{"compound": "Al6As5P", "space_group": "R3", "method": "PET-MAD-S 1.6 (machine-learned potential)", "polycrystalline shear modulus in the Voigt-Reuss-Hill approximation [GPa]": 41.27, "Young's modulus (Voigt–Reuss–Hill average) [GPa]": 103.6, "C11 [GPa]": 132.1, "C12 [GPa]": 47.33, "C13 [GPa]": 31.39, "C33 [GPa]": 152.1}
{"compound": "Rh4Ni5 intermetallic", "space_group": "I4/mmm", "method": "PET-OMat-S (machine-learned potential)", "polycrystalline shear modulus in the Voigt-Reuss-Hill approximation [GPa]": 98.98, "Young's modulus (Voigt–Reuss–Hill average) [GPa]": 255.5, "C11 [GPa]": 352.6, "C12 [GPa]": 104.5, "C13 [GPa]": 161.5, "C33 [GPa]": 272.3}
{"compound": "magnesium molybdenum telluride (MgMo5Te8)", "space_group": "F-43m", "method": "DFT-PBEsol", "polycrystalline shear modulus in the Voigt-Reuss-Hill approximation [GPa]": 14.16, "Young's modulus (Voigt–Reuss–Hill average) [GPa]": 40.32, "C11 [GPa]": 108.8, "C12 [GPa]": 78.33, "C44 [GPa]": 13.48, "isotropic Poisson ratio (VRH)": 0.424}
{"compound": "Li3MgPd4Zn4 intermetallic", "space_group": "Cm", "method": "SevenNet-l3i5 (machine-learned potential)", "polycrystalline shear modulus in the Voigt-Reuss-Hill approximation [GPa]": 28.24, "Young's modulus (Voigt–Reuss–Hill average) [GPa]": 76.95, "isotropic Poisson ratio (VRH)": 0.363, "polycrystalline longitudinal sound velocity [km/s]": 4.347, "transverse wave speed c_T in a polycrystalline solid [km/s]": 2.018, "θ_D^el [K]": 276.8}
{"compound": "barium magnesium silicide (BaMgSi)", "space_group": "P63/mmc", "method": "DFT-r2SCAN", "polycrystalline shear modulus in the Voigt-Reuss-Hill approximation [GPa]": 29.14, "Young's modulus (Voigt–Reuss–Hill average) [GPa]": 69.35, "C11 [GPa]": 90.94, "C12 [GPa]": 21.67, "C13 [GPa]": 19.57, "C33 [GPa]": 47.84}
{"compound": "CoNi3Ag2 intermetallic", "space_group": "P3m1", "method": "MACE-MPA-0 (machine-learned potential)", "polycrystalline shear modulus in the Voigt-Reuss-Hill approximation [GPa]": 47.88, "Young's modulus (Voigt–Reuss–Hill average) [GPa]": 129.3, "C11 [GPa]": 246.9, "C12 [GPa]": 121.5, "C13 [GPa]": 82.97, "C33 [GPa]": 231.8}
{"compound": "Pu4BiPb3", "space_group": "Pm-3m", "method": "PET-OMat-S (machine-learned potential)", "remark": "not the ground state", "polycrystalline shear modulus in the Voigt-Reuss-Hill approximation [GPa]": 11.31, "Young's modulus (Voigt–Reuss–Hill average) [GPa]": 31.43, "C11 [GPa]": 119.6, "C12 [GPa]": 11.32, "C44 [GPa]": 0.43, "isotropic Poisson ratio (VRH)": 0.390}
{"compound": "CsScS2", "space_group": "P63/mmc", "method": "MACE-MPA-0 (machine-learned potential)", "polycrystalline shear modulus in the Voigt-Reuss-Hill approximation [GPa]": 28.39, "Young's modulus (Voigt–Reuss–Hill average) [GPa]": 70.83, "C11 [GPa]": 80.92, "C12 [GPa]": 27.95, "C13 [GPa]": 24.44, "C33 [GPa]": 107.0}
{"compound": "lanthanum dysprosium copper silicide (LaDyCu2Si2)", "space_group": "P-3m1", "method": "SevenNet-0 (machine-learned potential)", "polycrystalline shear modulus in the Voigt-Reuss-Hill approximation [GPa]": 30.70, "Young's modulus (Voigt–Reuss–Hill average) [GPa]": 82.36, "C11 [GPa]": 147.3, "C12 [GPa]": 75.14, "C13 [GPa]": 69.58, "C33 [GPa]": 89.19}
{"compound": "PtZn3 intermetallic", "space_group": "I4/mmm", "method": "PET-OMat-S (machine-learned potential)", "polycrystalline shear modulus in the Voigt-Reuss-Hill approximation [GPa]": 42.27, "Young's modulus (Voigt–Reuss–Hill average) [GPa]": 114.1, "C11 [GPa]": 155.5, "C12 [GPa]": 136.1, "C13 [GPa]": 92.59, "C33 [GPa]": 188.6}
{"compound": "CaMnCl4", "space_group": "P2/m", "method": "r2SCAN+rVV10", "polycrystalline shear modulus in the Voigt-Reuss-Hill approximation [GPa]": 11.74, "Young's modulus (Voigt–Reuss–Hill average) [GPa]": 29.80, "largest local spin magnetic moment μ_spin [Bohr magnetons]": 4.538, "isotropic Poisson ratio (VRH)": 0.269}
{"compound": "LaRuSbO6", "space_group": "P312", "method": "DFT-PBEsol", "polycrystalline shear modulus in the Voigt-Reuss-Hill approximation [GPa]": 51.80, "Young's modulus (Voigt–Reuss–Hill average) [GPa]": 138.9, "C11 [GPa]": 248.9, "C12 [GPa]": 138.4, "C13 [GPa]": 103.7, "C33 [GPa]": 163.5}
{"compound": "CoCu3Al4", "space_group": "Cmmm", "method": "MACE-MPA-0 (machine-learned potential)", "polycrystalline shear modulus in the Voigt-Reuss-Hill approximation [GPa]": 38.88, "Young's modulus (Voigt–Reuss–Hill average) [GPa]": 106.6, "isotropic Poisson ratio (VRH)": 0.370, "polycrystalline longitudinal sound velocity [km/s]": 5.687, "transverse wave speed c_T in a polycrystalline solid [km/s]": 2.579, "θ_D^el [K]": 371.1}
{"compound": "Hg4ZnSeTe4", "space_group": "Cm", "system": "on the lattice of Cd4ZnSeTe4", "method": "DFT-r2SCAN", "polycrystalline shear modulus in the Voigt-Reuss-Hill approximation [GPa]": 15.35, "Young's modulus (Voigt–Reuss–Hill average) [GPa]": 41.35, "isotropic Poisson ratio (VRH)": 0.347, "polycrystalline longitudinal sound velocity [km/s]": 2.961, "transverse wave speed c_T in a polycrystalline solid [km/s]": 1.435, "θ_D^el [K]": 150.5}
{"compound": "copper germanide (Cu7Ge)", "space_group": "Fm-3m", "method": "PET-OMat-S (machine-learned potential)", "polycrystalline shear modulus in the Voigt-Reuss-Hill approximation [GPa]": 41.07, "Young's modulus (Voigt–Reuss–Hill average) [GPa]": 110.9, "C11 [GPa]": 153.4, "C12 [GPa]": 109.1, "C44 [GPa]": 62.06, "isotropic Poisson ratio (VRH)": 0.351}
{"compound": "cesium tin fluoride (Cs2SnF6)", "space_group": "Fm-3m", "method": "PET-MAD-S 1.6 (machine-learned potential)", "polycrystalline shear modulus in the Voigt-Reuss-Hill approximation [GPa]": 18.53, "Young's modulus (Voigt–Reuss–Hill average) [GPa]": 41.46, "C11 [GPa]": 43.95, "C12 [GPa]": 5.19, "C44 [GPa]": 17.99, "isotropic Poisson ratio (VRH)": 0.118}